Relaxed structures from a DFT study of F on O's site next to N on O's site in Al2O3 (R-3c)

They can include metastable forms, forms that only their symmetry keeps from distorting, and reference structures, such as a clean host or a free molecule. Many lattices were held, and may come from another functional. Learned potentials proposed many of the starting structures, and made any amorphous part.

A supercell with the defect (76 Al, 1 F, 1 N and 112 O atoms, charge +1, net moment 1 μB), relaxed in HSE06:
190
Lattice="4.7596 10.9917 -4.3321 7.1393 -9.6178 -4.3321 -11.8989 -1.374 -4.3321" pbc="T T T"
Al 0.004 -0.007 -11.09
Al 0.01 -2.761 -10.604
Al -2.37 1.375 -10.584
Al 2.379 1.377 -10.59
O -0.92 -4.132 -9.758
O -3.111 -2.882 -9.76
O 1.655 -2.868 -9.751
O -0.717 -1.272 -9.772
O 1.461 -0.001 -9.753
O -0.717 1.274 -9.754
O -0.922 4.132 -9.755
O -3.11 -5.393 -9.748
O 4.03 -1.265 -9.745
O -3.262 -0.007 -9.702
O 6.212 -0.002 -9.737
O 4.027 1.26 -9.739
O -3.102 2.858 -9.737
O 1.655 2.864 -9.746
O -3.11 5.389 -9.749
Al -2.352 -1.437 -8.951
Al -4.767 -5.495 -8.904
Al 0.005 -5.495 -8.906
Al 2.38 -1.38 -8.908
Al 7.138 -1.378 -8.902
Al 4.756 2.748 -8.897
Al -4.754 2.751 -8.903
Al 0.01 2.768 -8.912
Al -2.386 6.88 -8.906
Al 0.025 0.02 -8.46
Al -4.76 -8.241 -8.417
Al -2.385 -4.163 -8.438
Al 2.381 -4.124 -8.426
Al -4.746 -0.011 -8.413
Al 4.757 0.001 -8.414
Al 9.52 -0.002 -8.422
Al 2.388 4.126 -8.419
Al -2.38 4.157 -8.442
Al -4.761 8.241 -8.429
O -3.839 -9.62 -7.586
O -6.412 -8.356 -7.581
O -1.663 -8.355 -7.577
O -4.032 -6.757 -7.578
O 0.729 -6.761 -7.579
O -6.222 -5.492 -7.584
O -1.453 -5.508 -7.582
O 3.308 -5.503 -7.587
O -4.034 -4.239 -7.583
O 0.733 -4.241 -7.584
O 5.486 -4.225 -7.58
O -1.643 -2.683 -7.609
O -6.422 -2.636 -7.58
O 3.104 -2.637 -7.582
O 7.868 -2.635 -7.584
O -3.845 -1.402 -7.572
O 0.919 -1.372 -7.592
O 5.683 -1.372 -7.578
O 10.444 -1.379 -7.591
O -6.406 -0.116 -7.577
O 3.105 -0.112 -7.58
O 7.873 -0.109 -7.573
O 0.733 1.505 -7.577
O 5.49 1.486 -7.574
O 10.248 1.485 -7.581
O -6.208 2.737 -7.575
O 8.066 2.743 -7.567
O -1.43 2.821 -7.589
O 3.307 2.751 -7.576
O -4.02 3.998 -7.572
O 0.743 4.024 -7.577
O 5.493 4.008 -7.574
O -6.405 5.602 -7.585
O -1.648 5.623 -7.584
O 3.112 5.613 -7.58
O -3.838 6.868 -7.584
O 0.924 6.874 -7.581
O -6.409 8.127 -7.593
O -1.656 8.139 -7.579
O -4.037 9.729 -7.582
N -1.654 -0.073 -7.516
O -4.014 1.471 -7.542
Al 0.017 -2.756 -6.753
Al 9.523 -2.754 -6.751
Al -2.334 1.515 -6.782
Al -7.138 -6.867 -6.746
Al -2.384 -6.87 -6.732
Al 2.374 -6.866 -6.731
Al -4.786 -2.767 -6.739
Al 4.755 -2.742 -6.739
Al -7.144 1.364 -6.74
Al 2.386 1.377 -6.739
Al 7.137 1.37 -6.734
Al -4.755 5.492 -6.742
Al 0.002 5.504 -6.739
Al 4.761 5.495 -6.737
Al -2.398 9.611 -6.724
Al -4.758 -5.496 -6.261
Al -0.003 -5.498 -6.255
Al -2.383 -1.485 -6.347
Al -7.154 -1.375 -6.261
Al 2.377 -1.367 -6.26
Al 7.134 -1.38 -6.261
Al -9.515 2.746 -6.258
Al 0.027 2.767 -6.256
Al -2.379 6.871 -6.26
Al 2.381 6.869 -6.255
Al 7.137 6.871 -6.26
Al 2.376 -9.622 -6.213
Al 4.76 -5.484 -6.242
Al -4.775 2.739 -6.249
Al 4.767 2.747 -6.25
O -0.765 -1.468 -5.453
O 4.03 -9.727 -5.412
O 1.653 -8.131 -5.408
O 6.406 -8.131 -5.42
O -0.921 -6.869 -5.41
O 3.837 -6.873 -5.417
O -3.108 -5.605 -5.416
O 1.65 -5.608 -5.416
O 6.411 -5.606 -5.407
O -5.492 -4.007 -5.417
O -0.732 -4.003 -5.42
O 4.023 -4.006 -5.416
O -3.31 -2.752 -5.417
O -8.069 -2.747 -5.417
O 1.444 -2.739 -5.419
O 6.212 -2.747 -5.415
O -10.253 -1.487 -5.424
O -5.501 -1.483 -5.404
O 4.027 -1.482 -5.417
F -3.207 0.004 -5.36
O -7.871 0.112 -5.411
O 1.638 0.117 -5.42
O 6.422 0.112 -5.41
O -10.441 1.373 -5.415
O -5.68 1.358 -5.4
O -0.972 1.377 -5.402
O 3.837 1.374 -5.413
O -7.863 2.633 -5.414
O -3.108 2.589 -5.396
O 1.653 2.637 -5.407
O 6.429 2.629 -5.403
O -5.483 4.226 -5.413
O -0.73 4.232 -5.41
O 4.037 4.232 -5.41
O -3.3 5.49 -5.419
O 1.458 5.497 -5.413
O 6.221 5.495 -5.411
O -0.729 6.757 -5.416
O 4.032 6.757 -5.418
O 1.648 8.359 -5.418
O 6.406 8.357 -5.425
O 3.831 9.622 -5.426
Al 4.762 -8.243 -4.564
Al -2.381 -4.127 -4.569
Al 2.373 -4.12 -4.573
Al -9.526 -0.006 -4.573
Al -0.013 -0.002 -4.584
Al 4.76 0.002 -4.574
Al -2.376 4.145 -4.565
Al 2.385 4.125 -4.569
Al 4.758 8.244 -4.583
Al -4.882 -0.019 -4.483
Al 2.381 -6.87 -4.082
Al -4.767 -2.758 -4.087
Al -0.006 -2.756 -4.094
Al 4.751 -2.747 -4.094
Al -7.171 1.391 -4.085
Al 2.373 1.373 -4.091
Al 0.003 5.498 -4.089
Al 4.765 5.492 -4.091
Al -2.351 1.452 -4
O 0.92 -4.124 -3.253
O -1.657 -2.852 -3.257
O 3.099 -2.859 -3.255
O 0.707 -1.257 -3.264
O -1.493 0.006 -3.274
O 3.295 0.001 -3.251
O -4.029 1.252 -3.261
O 0.71 1.264 -3.255
O 3.114 5.379 -3.25
O 3.108 -5.384 -3.248
O -4.053 -1.257 -3.246
O -6.247 0.013 -3.22
O -1.635 2.895 -3.226
O 3.107 2.856 -3.246
O 0.926 4.125 -3.246
Al -2.39 -1.377 -2.404
Al 2.369 -1.374 -2.414
Al 0.018 2.758 -2.389
Al -0.002 0.003 -1.927
